Within PBE, Nb8C3N5 (#47) (+1.5% equibiaxial strain in (001), other strain components zero) is found to have a density of states within about 0.4 eV of the Fermi energy of 0.438 states/eV per atom and a ⟨σ_∥⟩ (tension positive) of 9.508 GPa.
AlB2Sb3 (#156) was studied in rev-vdW-DF2, where its density of states within about 0.4 eV of the Fermi energy equals 0.353 states/eV per atom.
Nb2CN (#6) ((100) biaxial strain, ε = -2%) was studied in PBEsol, where its density of states within about 0.4 eV of the Fermi energy equals 0.382 states/eV per atom, its strain energy equals 16.48 meV/atom and its ⟨σ_∥⟩ (tension positive) equals -12.69 GPa.
TaW3S6Te2 (P-6m2) was studied in LDA, where its density of states within about 0.4 eV of the Fermi energy equals 0.214 states/eV per atom.
monoclinic Nb6C5 was studied in PBEsol, where its density of states within about 0.4 eV of the Fermi energy equals 0.343 states/eV per atom.
intermetallic FeCo3Pd2 (#156) was studied in PBE, where its density of states within about 0.4 eV of the Fermi energy equals 1.025 states/eV per atom, its spin polarization around the Fermi energy equals -46.87 % and its highest spin moment of any atom equals 2.873 Bohr magnetons.
ordered Ta0.5Nb0.5Co2 (#166) ((0001) biaxial strain, ε = +4.5%) was studied in LDA, where its density of states within about 0.4 eV of the Fermi energy equals 1.583 states/eV per atom, its spin polarization around the Fermi energy equals -9.74 % and its highest spin moment of any atom equals 0.584 Bohr magnetons.
Within r²SCAN, copper peroxide (#227) is found to have a density of states within about 0.4 eV of the Fermi energy of 0.629 states/eV per atom, a spin polarization around the Fermi energy of 73.69 % and a highest spin moment of any atom of 0.348 Bohr magnetons.
AlBP2 (#156) was studied in PBE+D3(BJ), where its density of states within about 0.4 eV of the Fermi energy equals 0.306 states/eV per atom.
Within PBEsol, hafnium niobium titanium oxide (HfNbTi2O8) (#115) (remark: doubtful) is found to have a density of states within about 0.4 eV of the Fermi energy of 0.345 states/eV per atom and a spin polarization around the Fermi energy of 63.10 %.
hafnium zirconium niobium oxide (Hf2ZrNbO8) (#38) was studied in LDA (remark: doubtful), where its density of states within about 0.4 eV of the Fermi energy equals 0.314 states/eV per atom.
titanium niobium nitride (Ti2NbN3) (#12) (under +1.2% shear between [010] and [100]) was studied in revPBE, where its density of states within about 0.4 eV of the Fermi energy equals 0.420 states/eV per atom.
lutetium nickel phosphide (Lu2Ni12P7) (#174) (+4.5% equibiaxial strain in (0001), other strain components zero) was studied in PBEsol, where its density of states within about 0.4 eV of the Fermi energy equals 0.598 states/eV per atom, its strain energy equals 60.75 meV/atom and its ⟨σ_∥⟩ (tension positive) equals 16.17 GPa.
Within LDA, NbPt2Si3 (Pmc21) is found to have a density of states within about 0.4 eV of the Fermi energy of 0.299 states/eV per atom.
Within PBE, intermetallic MnIr2NiAl4 (#65) is found to have a density of states within about 0.4 eV of the Fermi energy of 0.436 states/eV per atom, a spin polarization around the Fermi energy of -34.18 % and a highest spin moment of any atom of 1.186 Bohr magnetons.
TiNbO4 (Pca21) (-1.2% biaxial strain in the (100) plane) was studied in PBE (remark: doubtful), where its density of states within about 0.4 eV of the Fermi energy equals 0.519 states/eV per atom and its spin polarization around the Fermi energy equals 40.35 %.
tin (#221) was studied in LDA, where its density of states within about 0.4 eV of the Fermi energy equals 0.568 states/eV per atom.
tungsten molybdenum vanadium telluride (WMo2VTe8) (#6) ((001) biaxial strain, ε = -0.5%) was studied in PBE, where its density of states within about 0.4 eV of the Fermi energy equals 0.358 states/eV per atom.
Within rSCAN, ZrTi2NbSi8 (Pmm2) is found to have a density of states within about 0.4 eV of the Fermi energy of 0.327 states/eV per atom.
Within r²SCAN, ordered Ge0.5Si4.5C2 (#8) (+1.5% equibiaxial strain in (100), other strain components zero) is found to have a density of states within about 0.4 eV of the Fermi energy of 0.069 states/eV per atom, a strain energy of 6.612 meV/atom and a ⟨σ_∥⟩ (tension positive) of 4.940 GPa.
Within LDA, titanium tungsten vanadium nitride (Ti3W2VN6) (#38) is found to have a density of states within about 0.4 eV of the Fermi energy of 0.424 states/eV per atom.
intermetallic WCo2Al (#225) ((110)-layered antiferromagnetic order) was studied in PBE, where its density of states within about 0.4 eV of the Fermi energy equals 0.811 states/eV per atom, its highest spin moment of any atom equals 0.852 Bohr magnetons and its energy relative to the ferromagnetically initialized state equals 3.31 meV per Co atom.
Within LAK, lead tin niobium oxide (Pb2SnNb3O9) (#164) (+2% [11-20] uniaxial strain) is found to have a density of states within about 0.4 eV of the Fermi energy of 0.349 states/eV per atom.
intermetallic Y3Au4 (#148) (with the lattice vectors of Y3Pd4) was studied in LDA, where its density of states within about 0.4 eV of the Fermi energy equals 0.591 states/eV per atom.